Computed values

Task: estimate the r²SCAN result for Zr6Rh7Al16 (Fm-3m) (remark: the magnetic order is undecided).
Answer: magnetic moment 0.08 μB/atom

Q: What does HSEsol give for Cu₂CdSnTeSe₃ (Cm, monoclinic)?
A: The magnetic moment is 0.00 μB/atom.

Q: What does r²SCAN+rVV10 give for Sr4SbAsO (I4mm)?
A: The magnetic moment is 0.00 μB/atom.

Task: estimate the r²SCAN result for B1 yttrium monoantimonide.
Answer: magnetic moment 0.00 μB/atom

Q: What does r²SCAN+rVV10 give for FeIr₅ (Cmmm, orthorhombic)?
A: The magnetic moment is 0.00 μB/atom.

Q: What does r²SCAN give for Ca₃Al₂Ge₂ (Immm, orthorhombic)?
A: The magnetic moment is 0.00 μB/atom.

Q: What does LAK give for Sr₃Zn₂P₄ (C2/m, monoclinic)?
A: The magnetic moment is 0.00 μB/atom.

Q: What does r²SCAN give for Ca₂Cd₃Sn₆ (Cmcm, orthorhombic)?
A: The magnetic moment is 0.00 μB/atom.

Q: What does r²SCAN+rVV10 give for Mg₃V₂O₈ (magnesium orthovanadate) (Cmce, orthorhombic)?
A: The magnetic moment is 0.00 μB/atom.

Q: What does r²SCAN give for Ca₄PdCu₃ (Pmm2, orthorhombic)?
A: The magnetic moment is 0.00 μB/atom.

Q: What does r²SCAN give for SrDy₂O₄ (Pnma, orthorhombic) (remark: 4f moments left out)?
A: The magnetic moment is 0.00 μB/atom.

Task: estimate the r²SCAN result for NaAgF₄ (I4/mcm, tetragonal).
Answer: magnetic moment 0.00 μB/atom

Task: estimate the r²SCAN result for Co₇Zn (P6̄m2, hexagonal).
Answer: magnetic moment 1.53 μB/atom

Q: What does GGA-PBEsol give for PdSn₄ (Ccce, orthorhombic)?
A: The magnetic moment is 0.00 μB/atom.

Q: What does r²SCAN give for cubic rubidium calcium trifluoride?
A: The magnetic moment is 0.00 μB/atom.

Task: estimate the r²SCAN+U result for NiMnSc₂O₆ (R3, rhombohedral).
Answer: magnetic moment 0.00 μB/atom